Si on Ru's site in amorphous Ru46W28N26, mean over sites | PBEsol on r²SCAN geometries (remark: not checked against measurements; a learned potential made the glass; some hops differ from the host atom's; only 1 site gave a value; sites were chosen for an easy hop of the host's atom) | attractive interaction energy with a neighbouring Ru vacancy (negative if repulsive) 0.31 eV | vacancy-mechanism activation energy referenced to Ru self-diffusion, ΔEm − Eb with Eb positive for attraction -1.08 eV
Zn on Ru's site in amorphous Ru80P20, mean over sites | RPBE on r²SCAN geometries (remark: not checked against measurements; a learned potential made the glass; sites were chosen for an easy hop of the host's atom) | attractive interaction energy with a neighbouring Ru vacancy (negative if repulsive) 0.22 eV | migration barrier into a neighboring Ru vacancy 0.35 eV
Nb atom occupying an Ru site in amorphous Ru80P20, site average | PBEsol on r²SCAN geometries (remark: not checked against measurements; a learned potential made the glass; sites were chosen for an easy hop of the host's atom) | attractive interaction energy with a neighbouring Ru vacancy (negative if repulsive) 0.22 eV | migration barrier into a neighboring Ru vacancy 0.36 eV
Na atom occupying an Ru site in amorphous Ru50Zr50, site average | r²SCAN (remark: not checked against measurements; a learned potential made the glass; sites were chosen for an easy hop of the host's atom) | attractive interaction energy with a neighbouring Ru vacancy (negative if repulsive) 0.33 eV